Simulation summary

compound & case & theory & remark & result \\
\hline
reaction RhCp(CO)2* + O* → RhCp(CO)* + CO2* on Rh(111) & - & harmonic transition-state theory on rev-vdW-DF2 & this method missed its lab check on barriers; a lower path, on which other bonds change too, may exist & log10 of the forward rate constant in s⁻¹ (200 °C, per site at unit coverages) -1.0; log10 of the forward rate constant in s⁻¹ (300 °C, per site at unit coverages) 1.4; log10 of the forward rate constant in s⁻¹ (400 °C, per site at unit coverages) 3.1; log10 of the backward rate constant in s⁻¹ (300 °C, per site at unit coverages) 2.7 \\
step from cyclo[CCHCH2CH(O)CHCH]* and O* (initial state) to cyclo[CCHCHCH(O)CHCH]* and OH* (final state) on the Ru(10-15) facet & - & harmonic transition-state theory on optB88-vdW//rev-vdW-DF2 & the same calculation in rev-vdW-DF2 missed its lab check on barriers & log10 of the forward rate constant in s⁻¹ (200 °C, per site at unit coverages) -3.7; log10 of the forward rate constant in s⁻¹ (300 °C, per site at unit coverages) -0.7; log10 of the forward rate constant in s⁻¹ (400 °C, per site at unit coverages) 1.4; log10 of the backward rate constant in s⁻¹ (300 °C, per site at unit coverages) -2.8 \\
reaction SiN(CH3)2* + H* → HN(CH3)2* + Si* on Ru/Si-terminated CsCl-type RuSi(110) & - & harmonic transition-state theory on rev-vdW-DF2 & this method missed its lab check on barriers; the saddle is only one stage's, and another may be higher; DFT didn't follow the whole path & log10 of the forward rate constant in s⁻¹ (200 °C, per site at unit coverages) -5.3; log10 of the forward rate constant in s⁻¹ (300 °C, per site at unit coverages) -2.2; log10 of the forward rate constant in s⁻¹ (400 °C, per site at unit coverages) -0.1; log10 of the backward rate constant in s⁻¹ (300 °C, per site at unit coverages) 4.3 \\
CHNH* dissociation to HCN* and H* on the Mo/N termination of β-Mo2N(001) & - & harmonic transition-state theory on rev-vdW-DF2 & this method missed its lab check on barriers & log10 of the forward rate constant in s⁻¹ (200 °C) 3.1; log10 of the forward rate constant in s⁻¹ (300 °C) 4.9; log10 of the forward rate constant in s⁻¹ (400 °C) 6.2; log10 of the backward rate constant in s⁻¹ (300 °C, per site at unit coverages) 3.1 \\
step in which adsorbed CH3C(CH)NC(CH3)NC(CH2)CH2 and adsorbed O react to give adsorbed CH3C(C)NC(CH3)NC(CH2)CH2 and adsorbed OH on Cu(111) & - & harmonic transition-state theory on r²SCAN+rVV10//rev-vdW-DF2 & the same calculation in rev-vdW-DF2 missed its lab check on barriers & log10 of the forward rate constant in s⁻¹ (200 °C, per site at unit coverages) 0.5; log10 of the forward rate constant in s⁻¹ (300 °C, per site at unit coverages) 2.8; log10 of the forward rate constant in s⁻¹ (400 °C, per site at unit coverages) 4.3; log10 of the backward rate constant in s⁻¹ (300 °C, per site at unit coverages) 5.7 \\
reaction Al(Me-amd)* → Al* + Me-amd* on Al-terminated θ-CuAl2(001) & Me-amd: N,N'-dimethylacetamidinate & harmonic transition-state theory on rev-vdW-DF2 & this method missed its lab check on barriers & log10 of the forward rate constant in s⁻¹ (200 °C) 9.7; log10 of the forward rate constant in s⁻¹ (300 °C) 10.5; log10 of the forward rate constant in s⁻¹ (400 °C) 11.0; log10 of the backward rate constant in s⁻¹ (300 °C, per site at unit coverages) 7.1 \\
reaction Mo(CH2CHCH2)Cp(CO)2* + H* → Mo(CH2CHCH2)(CO)2* + CpH* on Mo(110) & - & harmonic transition-state theory on RPBE//rev-vdW-DF2 & only an estimate, as no saddle converged & log10 of the forward rate constant in s⁻¹ (200 °C, per site at unit coverages) -16.6; log10 of the forward rate constant in s⁻¹ (300 °C, per site at unit coverages) -11.2; log10 of the forward rate constant in s⁻¹ (400 °C, per site at unit coverages) -7.4; log10 of the backward rate constant in s⁻¹ (300 °C, per site at unit coverages) -9.0 \\
the reaction SiF2* → SiF* + F* on Co/Si-terminated CoSi(100) & - & harmonic transition-state theory on RPBE//rev-vdW-DF2 & - & log10 of the forward rate constant in s⁻¹ (200 °C) 2.8; log10 of the forward rate constant in s⁻¹ (300 °C) 4.4; log10 of the forward rate constant in s⁻¹ (400 °C) 5.5; log10 of the backward rate constant in s⁻¹ (300 °C, per site at unit coverages) 10.3; log10 of the reaction probability per collision from the gas (300 °C) 0.0 \\
reaction Ni(Cp)* + H* → Ni* + CpH* on Si-terminated NiSi2(111) & - & harmonic transition-state theory on RPBE//rev-vdW-DF2 & the saddle is only one stage's, and another may be higher; DFT didn't follow the whole path & log10 of the forward rate constant in s⁻¹ (200 °C, per site at unit coverages) -3.8; log10 of the forward rate constant in s⁻¹ (300 °C, per site at unit coverages) -1.1; log10 of the forward rate constant in s⁻¹ (400 °C, per site at unit coverages) 0.8; log10 of the backward rate constant in s⁻¹ (300 °C, per site at unit coverages) 0.1 \\
the reaction Al(C2H5)2Cl* → Al(C2H5)Cl* + C2H5* on Al/Sc-terminated Al3Sc(111) & - & harmonic transition-state theory on rev-vdW-DF2 & this method missed its lab check on barriers & log10 of the forward rate constant in s⁻¹ (200 °C) 6.8; log10 of the forward rate constant in s⁻¹ (300 °C) 7.7; log10 of the forward rate constant in s⁻¹ (400 °C) 8.4; log10 of the backward rate constant in s⁻¹ (300 °C, per site at unit coverages) 7.4; log10 of the reaction probability per collision from the gas (300 °C) 0.0 \\
the reaction cyclo[C(CH2CH3)(SiI3)CHCHCHCH]* → cyclo[C(CH2CH3)(SiI2)CHCHCHCH]* + I* on Ni-terminated δ-Ni2Si(100) (axes b < a < c) & - & harmonic transition-state theory on RPBE//rev-vdW-DF2 & - & log10 of the forward rate constant in s⁻¹ (200 °C) 4.4; log10 of the forward rate constant in s⁻¹ (300 °C) 5.8; log10 of the forward rate constant in s⁻¹ (400 °C) 6.7; log10 of the backward rate constant in s⁻¹ (300 °C, per site at unit coverages) -12.0; log10 of the reaction probability per collision from the gas (300 °C) -11.5 \\
SiI4* → SiI3* + I* on the Si-terminated C54-TiSi2(111) surface & - & harmonic transition-state theory on rev-vdW-DF2 & this method missed its lab check on barriers; the saddle is mainly another motion than the bond's breaking & log10 of the forward rate constant in s⁻¹ (200 °C) 12.0; log10 of the forward rate constant in s⁻¹ (300 °C) 12.1; log10 of the forward rate constant in s⁻¹ (400 °C) 12.2; log10 of the backward rate constant in s⁻¹ (300 °C, per site at unit coverages) 0.3; log10 of the reaction probability per collision from the gas (300 °C) 0.0 \\